According to DFT (r2SCAN), La₄Mg₇Ge₆ (space group C2/m, No. 12) has a crystallographic density Dx of 4.76 g/cc, an atomization energy per atom of 3.66 eV atom⁻¹ and a D(EF) of 0.295 per eV per atom.

At the DFT (r2SCAN) level, TaNi₂Pt (space group I4/mmm, No. 139) shows a formation energy from the elements of -0.5 eV atom⁻¹.

At the r2SCAN+rVV10 level, Sn₃Te₂Se (space group P3̄m1, No. 164) shows a formation energy from the elements of -0.3 eV atom⁻¹.

At the r2SCAN+rVV10 level, BiTeSe (space group C2/m, No. 12) shows a formation energy from the elements of -0.3 eV atom⁻¹.